Relaxed structures from a DFT study of these cases:
- an O vacancy with added NH near the interface of amorphous Al2O3 on amorphous InGaZnO4
- an O vacancy near the interface of amorphous Al2O3 on amorphous InGaZnO4

They can include metastable forms and reference structures, such as a clean host or a free molecule. Learned potentials proposed many of the starting structures, and made any amorphous part.

A periodic cell (Al52Ga20HIn20NO157Zn20, charge +5, net moment 1 μB), relaxed in HSE06:
271
Lattice="11 0 0 0 11 0 0 0 25.6374" pbc="T T T"
Ga 8.513 3.576 0.238
O 0.153 9.95 0.214
In 2.42 3.723 0.297
O 7.44 9.281 0.42
O 4.622 5.923 0.621
Zn 6.808 0.093 0.681
Zn 3.56 0.596 0.68
O 1.352 7.693 0.933
In 3.393 7.896 0.874
In 10.961 6.088 1.038
O 8.999 5.21 1.055
In 9.36 9.003 1.141
O 5.838 3.101 1.221
Ga 6.083 4.929 1.168
O 3.111 2.266 1.633
O 9.194 2.573 1.633
O 3.3 9.889 1.644
O 0.457 0.92 1.737
Zn 0.078 2.864 1.733
Zn 1.411 9.961 1.758
O 1.079 4.481 2.056
O 5.696 0.255 2.277
O 9.774 7.421 2.538
O 8.879 10.499 2.568
Ga 5.878 2.014 2.66
H 5.237 7.16 2.668
O 4.428 7.697 2.74
O 6.509 5.605 2.789
Zn 8.522 5.826 2.993
Ga 10.431 0.281 3.15
Ga 2.969 2.044 3.458
Zn 8.923 2.852 3.547
O 1.359 6.732 3.547
O 0.493 9.703 3.471
In 4.402 9.936 3.476
O 7.288 1.942 3.796
O 4.714 2.683 3.921
Ga 1.54 4.893 3.863
Ga 10.977 7.895 3.882
O 2.992 0.36 4.134
Zn 5.316 4.816 4.158
Zn 3.18 7.063 4.223
O 1.687 3.025 4.263
O 9.363 4.548 4.269
O 6.203 9.41 4.305
In 7.632 10.905 4.311
O 3.421 5.145 4.448
O 10.165 1.441 4.539
O 3.212 8.789 5.016
Zn 1.734 10.087 4.989
O 8.107 6.9 5.29
Ga 5.737 2.372 5.57
Zn 0.197 2.978 5.617
O 6.345 4.134 5.629
In 6.42 7.925 5.613
O 10.917 8.038 5.673
O 8.944 10.085 5.728
O 1.022 4.939 5.76
O 6.622 0.843 5.969
In 8.479 4.942 6.085
In 2.877 4.027 6.316
O 4.931 6.748 6.285
O 4.147 2.293 6.568
In 9.95 0.597 6.738
Zn 0.504 6.486 6.74
O 1.003 10.713 6.695
In 9.118 8.225 6.771
O 9.738 2.723 7.021
In 3.727 8.265 7.034
Zn 2.761 0.913 7.067
O 1.519 2.583 7.149
O 4.19 10.332 7.288
Zn 5.71 5.293 7.509
O 9.688 6.208 7.48
O 7.041 8.704 7.57
O 1.795 7.707 7.679
In 6.487 10.838 7.729
O 7.531 4.509 7.889
O 4.004 4.46 8
Ga 0.912 9.354 7.959
O 8.497 0.443 8.297
In 8.087 2.586 8.548
O 10.206 8.957 8.53
O 6.075 1.907 8.628
Ga 4.399 2.703 8.566
In 0.284 3.079 8.783
O 3.374 1.143 9.084
Zn 8.718 5.525 9.099
O 4.221 8.334 9.107
O 0.025 1.011 9.159
Ga 3.944 10.231 9.183
O 5.919 6.114 9.335
O 2.016 9.787 9.397
In 6.319 8.137 9.62
O 9.501 3.776 9.707
Zn 2.28 7.701 9.714
O 5.8 10.345 9.73
Zn 1.674 0.599 10.047
O 1.606 3.904 10.135
Ga 10.014 7.966 10.141
O 8.338 7.127 10.193
In 9.483 0.216 10.295
O 4.495 3.433 10.397
Ga 4.72 5.284 10.416
Zn 6.07 1.244 10.542
O 0.517 7.002 10.456
O 7.965 1.644 10.591
O 3.217 6.4 10.803
Ga 2.872 3.036 11.244
O 9.75 9.417 11.283
In 1.342 5.454 11.641
O 2.199 1.404 11.677
In 9.037 2.96 11.736
O 3.375 9.321 11.867
Zn 7.511 6.363 11.988
Ga 4.245 7.505 12.024
O 5.894 8.467 11.993
O 10.247 1.159 12.141
O 5.434 5.911 12.078
O 5.239 1.174 12.241
O 10.869 3.729 12.385
O 8.148 4.641 12.478
Zn 4.95 10.304 12.475
O 2.796 4.226 12.618
Ga 0.92 1.168 12.958
Ga 9.761 8.95 13.079
O 8.278 7.799 13.235
Ga 2.233 9.049 13.311
O 0.477 8.235 13.408
Zn 4.376 4.846 13.466
O 3.192 7.3 13.493
O 0.397 5.566 13.564
Ga 5.979 1.967 13.683
O 7.869 2.139 13.707
Ga 6.66 8.443 13.813
O 1.438 10.681 13.861
O 5.906 3.766 13.994
Al 7.715 4.096 14.099
O 6.211 10.19 14.113
Al 10.995 3.974 14.233
O 0.686 2.325 14.335
O 9.48 10.036 14.543
Al 0.539 6.934 14.619
In 9.23 1.104 14.946
O 9.343 3.783 14.933
O 7.407 5.592 15.077
O 3.029 9.193 15.095
O 5.686 7.605 15.247
O 4.088 5.668 15.34
Al 3.557 7.469 15.312
O 5.313 1.453 15.371
O 10.122 7.232 15.599
Al 1.854 10.396 15.615
O 1.894 6.698 15.668
Al 6.119 10.92 15.71
O 3.008 3.346 15.772
Al 5.772 5.72 15.861
O 0.645 4.226 15.972
Al 9.763 8.985 15.998
Al 1.34 2.474 16.067
Al 2.423 5.006 16.053
Al 8.568 6.5 16.102
O 7.754 0.307 16.288
O 2.16 0.952 16.276
O 8.127 8.281 16.343
Al 4.546 2.75 16.392
O 0.386 9.647 16.363
O 10.447 1.867 16.549
Al 9.695 3.545 16.745
O 5.675 4.109 16.782
O 5.465 9.746 16.829
Al 6.462 8.227 16.944
O 8.877 5.138 17.239
O 7.992 2.809 17.295
O 3.866 7.629 17.269
O 6.626 6.392 17.385
Al 7.197 4.338 17.645
O 2.645 10.142 17.701
Al 7.811 1.156 17.838
O 2.433 5.181 17.819
Al 4.095 9.275 17.812
O 4.211 1.909 17.898
O 1.477 2.557 18.031
Al 2.553 1.02 18.107
Al 0.904 9.554 18.075
Al 2.663 6.833 18.33
O 10.283 3.513 18.518
Al 10.824 1.77 18.637
O 1.31 7.916 18.571
O 10.136 9.076 18.578
O 6.393 0.553 18.71
Al 1.144 4.262 18.688
O 6.672 8.481 18.73
O 0.793 0.181 18.829
O 9.248 0.82 18.787
O 0.118 5.701 19.047
Al 9.414 5.032 19.228
Al 7.162 6.782 19.162
O 8.899 6.808 19.297
Al 10.633 7.423 19.279
O 7.379 4.741 19.358
Al 4.995 1.52 19.455
O 4.481 9.338 19.606
Al 9.416 10.287 19.637
Al 6.302 9.957 19.777
O 3.264 0.875 19.873
O 3.453 6.684 19.914
O 1.99 4.15 20.325
O 0.423 1.9 20.444
O 5.844 2.835 20.449
O 5.931 6.412 20.41
O 7.915 10.16 20.473
Al 0.888 0.177 20.709
Al 4.786 7.76 20.702
Al 6.105 4.65 20.785
O 5.471 0.357 20.947
O 1.989 9.728 20.857
Al 3.662 10.436 20.856
O 9.654 4.698 20.965
O 10.952 7.489 21.018
Al 2.926 5.466 21.072
O 10.346 10.388 21.085
Al 1.331 2.952 21.445
O 6.101 8.822 21.472
Al 6.577 1.69 21.672
Al 1.524 8.121 21.725
O 4.366 4.638 21.8
Al 10.975 5.756 21.752
O 3.552 8.167 21.967
O 1.728 6.279 22.061
Al 7.546 9.611 22.092
O 8.17 2.384 22.171
O 7.082 4.832 22.346
Al 8.784 4.157 22.389
O 0.95 0.405 22.539
O 2.7 2.351 22.506
O 0.475 3.966 22.556
Al 10.51 10.22 22.845
O 3.791 10.713 22.843
Al 4.128 3.283 22.908
O 7.158 0.196 22.973
O 8.957 9.051 22.992
O 5.502 2.124 23.102
O 9.789 5.882 23.132
O 0.594 8.796 23.224
Al 2.398 0.779 23.319
Al 3.926 8.866 23.479
Al 5.441 0.169 23.601
Al 8.527 1.535 23.722
Al 9.276 7.441 23.723
Al 6.566 5.706 23.773
O 9.929 0.513 24.128
O 9.303 3.477 24.116
O 4.996 6.615 24.069
O 5.489 9.377 24.147
Al 0.049 3.955 24.216
O 7.557 7.121 24.157
O 4.111 3.462 24.68
O 2.712 8.63 24.666
O 2.096 0.604 24.999
Al 6.526 8.253 25.016
Al 0.896 8.502 24.964
Al 5.749 2.608 25.07
O 6.763 4.49 25.08
O 1.04 5.114 25.1
O 5.194 0.833 25.24
O 7.507 1.912 25.162
O 10.165 7.677 25.242
O 0.531 2.609 25.317
Al 0.338 0.77 25.448
N 5.101 6.997 25.433

A periodic cell (Al52Ga20HIn20NO157Zn20, charge +6), relaxed in HSE06:
271
Lattice="11 0 0 0 11 0 0 0 25.6374" pbc="T T T"
O 0.003 2.549 0.039
In 2.132 3.45 0.211
O 0.278 9.972 0.249
O 7.709 9.429 0.274
O 5.897 6.65 0.474
Ga 9.263 2.897 0.608
Zn 3.672 0.661 0.73
Zn 7.114 0.18 0.826
O 8.97 4.708 0.946
O 1.339 7.573 0.856
In 3.322 7.902 0.854
In 10.927 5.983 1.058
Ga 7.106 4.731 1.164
In 9.464 8.965 1.232
O 6.137 3.113 1.313
O 3.39 9.89 1.558
O 3.159 2.3 1.657
O 0.641 0.829 1.877
Zn 1.533 10.085 1.938
O 1.11 4.537 2.065
O 9.546 2.238 2.307
O 5.843 0.218 2.358
Zn 0.424 2.753 2.425
H 5.262 7.119 2.483
O 9.821 7.272 2.554
O 4.392 7.53 2.613
O 8.859 10.459 2.584
Ga 5.99 1.993 2.716
O 6.734 5.506 2.789
Ga 10.33 0.395 3.161
Ga 3.048 2.025 3.482
O 0.452 9.667 3.489
In 4.467 9.89 3.463
Zn 8.466 6.086 3.573
O 1.521 6.775 3.562
O 4.76 2.633 3.93
Ga 1.66 4.937 3.857
Ga 0.086 7.856 3.881
O 2.995 0.294 4.015
O 7.311 1.873 3.965
Zn 8.893 2.857 4.011
O 1.59 2.968 4.082
Zn 5.439 4.706 4.082
O 6.258 9.176 4.171
Zn 3.353 7.004 4.31
O 3.516 5.05 4.437
In 7.573 10.783 4.358
O 9.45 4.584 4.457
O 10.255 1.35 4.745
O 3.286 8.786 4.994
Zn 1.756 10.073 4.988
O 8.02 6.808 5.381
Ga 5.726 2.29 5.623
O 10.84 7.908 5.649
Zn 0.227 2.99 5.664
O 6.388 4.04 5.651
O 1.119 4.919 5.729
In 6.357 7.91 5.716
O 8.9 10.043 5.779
O 6.353 0.604 5.91
In 8.521 4.827 6.286
O 4.843 6.714 6.304
In 2.928 4.045 6.387
O 4.104 2.276 6.566
O 1.019 10.65 6.696
In 9.963 0.567 6.801
Zn 0.481 6.422 6.757
In 9.097 8.189 6.803
O 9.664 2.792 7.016
Zn 2.742 0.88 7.132
O 1.505 2.575 7.13
In 3.685 8.26 7.094
O 4.108 10.301 7.369
O 9.682 6.176 7.548
Zn 5.689 5.304 7.584
O 7.002 8.669 7.606
O 1.761 7.664 7.677
In 6.425 10.813 7.783
O 7.46 4.5 8.016
Ga 0.895 9.314 7.98
O 4.014 4.431 8.061
O 8.438 0.444 8.282
O 10.176 8.933 8.514
O 6.045 1.872 8.606
In 8.058 2.576 8.62
Ga 4.375 2.671 8.628
In 0.279 3.069 8.791
O 10.953 0.983 9.081
O 3.329 1.125 9.116
Zn 8.697 5.498 9.202
O 4.175 8.303 9.161
Ga 3.883 10.186 9.29
O 5.855 6.122 9.38
O 1.949 9.743 9.439
O 9.523 3.769 9.708
Zn 2.21 7.604 9.739
In 6.279 8.125 9.709
O 5.761 10.339 9.777
Zn 1.59 0.569 10.032
O 1.675 3.882 10.036
Ga 9.975 7.919 10.124
O 8.285 7.112 10.208
In 9.416 0.19 10.29
O 4.503 3.397 10.436
O 0.44 6.903 10.412
Ga 4.667 5.263 10.459
Zn 6.059 1.267 10.587
O 7.946 1.686 10.602
O 3.159 6.354 10.844
Ga 2.847 3.002 11.244
O 9.674 9.37 11.223
O 2.13 1.384 11.638
In 1.155 5.289 11.634
In 9.148 2.948 11.756
O 3.37 9.358 11.818
Zn 7.481 6.331 12.02
Ga 4.19 7.496 12.015
O 5.859 8.456 11.982
O 10.123 0.974 12.143
O 5.388 5.913 12.11
O 5.197 1.185 12.266
O 0.001 3.547 12.32
O 8.107 4.594 12.429
Zn 4.936 10.311 12.482
O 2.749 4.173 12.623
Ga 0.798 1.258 12.876
Ga 9.729 8.983 13.025
O 8.258 7.79 13.232
Ga 2.205 9.121 13.262
Zn 4.317 4.812 13.449
O 0.453 8.297 13.362
O 3.147 7.394 13.492
O 0.384 5.605 13.572
Ga 5.947 1.974 13.706
O 7.831 2.144 13.736
Ga 6.637 8.441 13.791
O 1.407 10.749 13.788
O 5.861 3.772 14.001
Al 10.962 3.966 14.088
Al 7.681 4.068 14.059
O 6.215 10.195 14.094
O 0.458 2.203 14.402
O 9.428 10.072 14.478
Al 0.537 6.981 14.559
In 9.298 1.158 14.901
O 9.325 3.827 14.872
O 7.358 5.569 15.052
O 2.954 9.247 15.125
O 5.641 7.594 15.209
O 4.013 5.673 15.305
Al 3.491 7.497 15.285
O 5.295 1.449 15.41
O 10.112 7.281 15.534
Al 1.731 10.446 15.523
O 1.847 6.738 15.662
Al 6.173 10.94 15.687
O 2.949 3.338 15.799
Al 5.703 5.689 15.805
O 0.602 4.222 15.902
Al 9.693 9.017 15.896
Al 2.345 5.023 16.012
Al 8.576 6.507 15.972
Al 1.27 2.48 16.067
O 7.8 0.336 16.283
O 2.082 0.945 16.292
O 8.082 8.264 16.256
O 0.287 9.706 16.347
Al 4.479 2.719 16.427
O 10.423 1.93 16.631
Al 9.718 3.637 16.664
O 5.6 4.091 16.782
O 5.471 9.76 16.77
Al 6.422 8.204 16.865
O 7.998 2.888 17.225
O 8.882 5.208 17.18
O 3.811 7.664 17.208
O 6.548 6.362 17.353
Al 7.166 4.393 17.556
Al 4.037 9.331 17.653
Al 7.809 1.247 17.8
O 2.303 5.266 17.786
O 2.56 10.144 17.787
O 4.11 1.859 17.959
O 1.464 2.595 18.046
Al 2.455 1.008 18.105
Al 0.813 9.584 18.053
Al 2.606 6.91 18.284
O 10.328 3.666 18.479
O 1.159 7.889 18.504
Al 10.788 1.876 18.577
O 6.72 8.486 18.632
O 6.373 0.628 18.669
Al 1.167 4.291 18.735
O 10.082 9.18 18.66
O 0.677 0.239 18.801
O 9.21 1.013 18.832
Al 7.139 6.79 19.074
Al 9.344 5.029 19.211
O 8.883 6.787 19.188
O 7.356 4.707 19.303
Al 10.519 7.511 19.275
O 4.517 9.36 19.424
Al 4.943 1.501 19.478
O 0.171 5.711 19.496
Al 6.34 9.979 19.617
Al 9.486 10.495 19.66
O 3.478 6.813 19.853
O 3.008 0.781 19.979
O 2.217 4.182 20.233
O 5.923 6.404 20.329
O 7.928 10.346 20.383
O 0.465 2.013 20.454
O 5.729 2.827 20.509
Al 1.056 0.304 20.616
Al 4.87 7.833 20.56
Al 6.043 4.655 20.72
Al 3.588 10.221 20.726
O 1.847 9.625 20.754
O 5.318 0.329 20.894
O 9.493 4.708 20.961
Al 2.956 5.594 21.01
O 10.636 7.632 21.046
O 10.386 10.586 21.148
O 6.257 8.796 21.231
Al 1.485 3.053 21.36
Al 10.971 5.786 21.418
Al 1.192 8.224 21.642
Al 6.42 1.608 21.728
O 4.362 4.793 21.848
O 1.724 6.539 21.848
O 3.825 8.638 21.841
Al 7.5 9.746 21.928
O 8.097 2.169 22.074
Al 8.593 3.86 22.116
O 0.663 4.211 22.328
O 7.05 4.756 22.259
O 1.239 0.387 22.489
O 2.765 2.508 22.515
Al 10.752 10.495 22.831
O 7.001 0.17 22.935
Al 4.168 3.439 22.974
O 10.145 6.038 23.109
O 5.512 2.236 23.223
O 8.55 9.052 23.169
O 0.336 8.822 23.255
O 3.857 10.902 23.267
Al 2.511 1.01 23.394
Al 3.94 9.106 23.484
Al 9.477 7.538 23.611
Al 8.772 1.717 23.719
O 9.382 3.485 23.702
Al 5.5 0.243 23.845
Al 10.825 4.541 23.792
Al 6.769 5.593 23.759
O 10.094 0.563 24.07
O 7.699 7.008 24.119
O 5.04 6.399 24.174
O 5.578 9.318 24.191
Al 7.224 8.701 24.433
O 2.69 8.609 24.578
O 4.002 3.555 24.768
O 6.651 4.362 24.965
Al 0.87 8.497 24.99
O 2.074 1.109 25.078
O 0.905 4.972 25.081
Al 5.668 2.822 25.191
O 10.15 7.662 25.281
O 5.396 0.99 25.431
O 8.023 1.779 25.359
N 4.939 6.747 25.371
Al 0.348 0.791 25.602

A periodic cell (Al52Ga20HIn20NO157Zn20, charge +6), relaxed in HSE06:
271
Lattice="11 0 0 0 11 0 0 0 25.6374" pbc="T T T"
In 2.354 3.672 0.234
Ga 8.66 3.301 0.291
O 0.029 9.87 0.342
O 4.85 6.408 0.459
Zn 6.7 0.062 0.644
O 1.357 7.513 0.632
O 7.395 9.224 0.602
Zn 3.634 0.525 0.729
In 10.777 5.954 0.948
O 8.574 5.059 0.978
Ga 6.634 5.046 1.091
O 5.955 3.263 1.274
In 3.232 7.615 1.31
In 9.291 8.958 1.301
O 3.085 2.244 1.605
O 9.547 2.603 1.704
O 3.299 9.697 1.671
O 0.518 0.853 1.751
Zn 1.475 10.093 1.774
O 1.119 4.614 1.992
O 5.464 0.312 2.149
Zn 0.408 2.782 2.162
O 9.864 7.269 2.526
Ga 5.872 2.03 2.603
O 8.895 10.453 2.673
O 6.496 5.743 2.787
H 5.345 7.057 2.764
O 4.529 7.578 2.951
Ga 10.449 0.25 3.185
Ga 2.994 2.038 3.443
Zn 8.402 6.051 3.421
O 1.673 6.85 3.418
Zn 8.913 2.865 3.531
O 0.529 9.667 3.456
In 4.409 9.921 3.503
O 7.341 1.843 3.628
Ga 1.65 4.962 3.785
Ga 0.16 7.837 3.813
O 4.725 2.648 3.915
O 1.51 2.993 3.958
O 2.957 0.346 4.08
Zn 5.369 4.745 4.059
O 9.335 4.539 4.303
O 6.242 9.463 4.301
In 7.704 10.935 4.421
O 10.162 1.435 4.54
O 3.462 5.024 4.461
Zn 3.401 6.99 4.524
Zn 1.744 10.079 5.006
O 3.246 8.824 5.082
O 8.026 6.854 5.264
Zn 0.155 2.994 5.535
Ga 5.672 2.375 5.618
O 6.361 4.097 5.579
O 1.055 4.957 5.629
O 10.89 7.909 5.574
In 6.377 7.969 5.63
O 9.023 10.104 5.799
O 6.622 0.886 5.981
In 8.477 4.82 6.156
O 4.848 6.779 6.246
In 2.856 4.045 6.361
O 4.078 2.29 6.562
Zn 0.489 6.445 6.732
In 9.122 8.2 6.734
O 1.026 10.686 6.71
In 9.984 0.621 6.877
O 9.666 2.777 6.983
Zn 2.728 0.902 7.111
O 1.443 2.598 7.051
In 3.722 8.319 7.128
O 9.662 6.173 7.44
O 4.204 10.365 7.362
Zn 5.67 5.341 7.549
O 7.014 8.706 7.542
O 1.779 7.677 7.671
In 6.432 10.856 7.755
O 7.454 4.524 7.926
O 3.99 4.462 7.999
Ga 0.904 9.323 7.976
O 8.432 0.455 8.329
O 10.188 8.913 8.482
O 6.028 1.91 8.626
In 8.039 2.607 8.596
Ga 4.363 2.714 8.618
In 0.262 3.109 8.754
O 10.946 1.014 9.068
O 3.307 1.161 9.089
Zn 8.684 5.537 9.112
O 4.189 8.356 9.169
O 5.842 6.154 9.342
Ga 3.912 10.246 9.285
O 1.972 9.778 9.417
O 9.507 3.815 9.668
Zn 2.211 7.639 9.749
In 6.297 8.158 9.694
O 5.787 10.368 9.77
Zn 1.581 0.597 10.026
O 1.649 3.907 10.021
Ga 9.976 7.943 10.118
O 8.286 7.132 10.17
In 9.406 0.224 10.312
O 4.479 3.445 10.408
O 0.442 6.927 10.418
Ga 4.673 5.304 10.459
Zn 6.076 1.29 10.581
O 7.955 1.743 10.601
O 3.169 6.395 10.842
Ga 2.831 3.038 11.227
O 9.698 9.391 11.226
O 2.13 1.412 11.631
In 9.158 2.994 11.747
In 1.149 5.318 11.655
O 3.372 9.367 11.839
Zn 7.495 6.361 12.018
Ga 4.203 7.521 12.028
O 5.87 8.481 11.982
O 10.142 1.002 12.141
O 5.407 5.935 12.1
O 5.212 1.203 12.252
O 0.003 3.579 12.337
O 8.141 4.642 12.449
Zn 4.932 10.334 12.499
O 2.765 4.213 12.601
Ga 0.817 1.259 12.89
Ga 9.752 8.995 13.038
O 8.265 7.825 13.22
Ga 2.216 9.115 13.287
O 0.468 8.291 13.382
Zn 4.324 4.842 13.462
O 3.17 7.385 13.512
O 0.418 5.606 13.619
Ga 5.979 2 13.682
O 7.857 2.172 13.704
Ga 6.647 8.465 13.798
O 1.427 10.755 13.799
O 5.882 3.8 13.992
Al 10.966 3.97 14.119
Al 7.705 4.102 14.072
O 6.19 10.203 14.118
O 0.461 2.203 14.418
O 9.467 10.083 14.495
Al 0.551 6.989 14.601
In 9.309 1.176 14.888
O 9.33 3.815 14.907
O 7.395 5.607 15.064
O 2.958 9.237 15.133
O 5.659 7.626 15.232
O 4.04 5.691 15.329
Al 3.507 7.503 15.316
O 5.31 1.479 15.368
Al 1.758 10.453 15.538
O 10.119 7.299 15.558
O 1.863 6.737 15.71
Al 6.143 10.962 15.708
O 2.957 3.351 15.756
Al 5.739 5.734 15.816
O 0.599 4.205 15.938
Al 9.728 9.038 15.93
Al 2.351 5.014 16.036
Al 8.584 6.54 16.035
Al 1.282 2.468 16.096
O 7.793 0.361 16.25
O 2.116 0.945 16.303
O 8.105 8.313 16.298
Al 4.52 2.78 16.361
O 0.33 9.71 16.375
O 10.407 1.89 16.661
Al 9.747 3.629 16.707
O 5.654 4.136 16.758
O 5.459 9.784 16.834
Al 6.439 8.236 16.891
O 8.922 5.226 17.221
O 8.024 2.905 17.281
O 3.838 7.65 17.274
O 6.607 6.414 17.357
Al 7.199 4.421 17.578
Al 7.868 1.244 17.772
O 2.326 5.203 17.813
Al 4.068 9.295 17.784
O 2.632 10.169 17.833
O 4.188 1.939 17.87
Al 2.536 1.041 18.119
O 1.471 2.567 18.057
Al 0.862 9.594 18.085
Al 2.602 6.853 18.299
O 10.333 3.616 18.506
O 6.415 0.644 18.615
Al 10.791 1.8 18.628
O 1.242 7.924 18.554
O 6.68 8.521 18.674
O 10.118 9.13 18.67
Al 1.149 4.25 18.771
O 0.744 0.208 18.859
O 9.181 0.864 18.879
Al 7.172 6.819 19.116
Al 9.404 5.061 19.226
O 7.357 4.817 19.3
O 8.921 6.835 19.304
Al 4.998 1.594 19.409
O 0.193 5.72 19.431
Al 10.624 7.5 19.374
Al 6.31 10.089 19.547
O 4.539 9.347 19.638
Al 9.335 10.305 19.7
O 3.29 0.946 19.88
O 3.422 6.681 19.882
O 2.092 4.064 20.331
O 5.867 2.878 20.39
O 5.938 6.494 20.389
O 0.398 1.913 20.46
O 7.8 9.964 20.489
Al 0.823 0.189 20.725
Al 6.111 4.694 20.712
Al 4.702 7.744 20.677
Al 3.653 10.497 20.814
O 5.537 0.374 20.866
O 9.582 4.64 20.92
O 1.981 9.779 20.883
Al 2.915 5.452 21.052
O 10.915 7.634 21.124
O 10.25 10.456 21.158
Al 1.377 2.903 21.449
Al 6.605 1.753 21.614
Al 10.945 5.75 21.572
O 4.372 4.644 21.771
Al 1.56 8.124 21.778
O 5.876 8.726 21.929
O 1.684 6.259 22
O 3.462 8.146 21.984
O 8.193 2.408 22.159
O 7.107 4.833 22.233
Al 7.438 9.621 22.16
Al 8.796 4.158 22.367
O 0.457 3.939 22.483
O 0.941 0.396 22.575
O 2.709 2.292 22.567
O 3.888 10.703 22.836
O 7.195 0.289 22.917
Al 4.112 3.303 22.899
Al 10.505 10.223 22.883
O 5.515 2.181 23.049
O 9.714 5.848 23.024
O 8.888 9.024 23.04
Al 4.483 8.88 23.169
Al 2.413 0.685 23.364
O 0.7 8.839 23.368
Al 5.483 0.368 23.609
Al 8.534 1.522 23.694
Al 6.569 5.637 23.651
Al 9.179 7.361 23.656
O 4.99 6.44 23.82
O 9.331 3.378 24.13
Al 0.074 3.771 24.13
O 9.915 0.461 24.172
O 7.501 7.054 24.198
O 5.754 9.648 24.222
O 4.052 3.515 24.673
O 3.908 8.018 24.843
O 6.614 4.427 24.905
O 2.115 0.296 25.043
N 5.016 7.192 24.963
Al 0.544 8.437 25.046
Al 6.635 8.364 24.969
Al 5.733 2.788 25.13
O 0.854 5.009 25.073
O 5.174 1.009 25.236
O 7.556 1.871 25.227
O 0.685 2.454 25.164
O 9.966 7.584 25.264
Al 0.352 0.702 25.462
